{"formula": "pristine (111) facet of Al", "case": "ordered monolayer of the carboxylic acid C8H8O2 (R-COOH → RCOO* + ½ H2, R = benzyl), 4.15 molecules per nm², 2 per cell", "xc": "rev-vdW-DF2", "mean number of adsorbate–substrate bonds [per molecule]": 2, "mean d(O_mol–Al_surf) [angstrom]": 1.93}
{"formula": "clean GaN(10-10)", "case": "ordered monolayer of the phosphonic acid C12H11O3P (R-PO(OH)2 → RPO3H* + H*, R = biphenyl-4-yl, H* on a surface anion), 4.06 molecules per nm², 2 per cell", "xc": "rev-vdW-DF2", "remark": "protons moved, so the layer isn't quite the equation's product", "mean number of adsorbate–substrate bonds [per molecule]": 1.5, "mean d(O_mol–Ga_surf) [angstrom]": 1.85}